DFT-r2SCAN predicts that an O vacancy near the interface of HfO2 on GaAs(110) (4.2 Å into the amorphous HfO2 from interface 1, the upper (110) face of GaAs against HfO2, at a site bonded to 4 Hf) (remark: one site in one model; one charge is only metastable; the glass itself may hold the carrier; the defect moves or rebonds away from this site; includes a wider rearrangement of the stack; a lower structure may be missing; the same calculation in HSE06 missed its lab check) has a trap energy ET − EV for the +2/0 transition, with respect to the GaAs valence band of 1.19 eV. DFT-HSE06 gives a near-interface oxygen vacancy in the Al₂O₃/Ga-terminated GaAs(001) stack (5.9 Å into the amorphous Al2O3 from interface 2, the lower cation-terminated (001) face of GaAs against Al2O3, at a site bonded to 3 Al) (remark: one site in one model; a metastable level; this method missed its lab check) a trap energy ET − EV for the +1/0 transition, with respect to the GaAs valence band of 0.88 eV, a (+1/0) charge transition level below the CBM of GaAs of 0.37 eV, a Fermi level above the amorphous Al₂O₃ VBM at which charge states +1 and 0 have equal formation energy of 3.60 eV and an energy from the +1/0 transition level up to the amorphous Al₂O₃ CBM of 1.83 eV.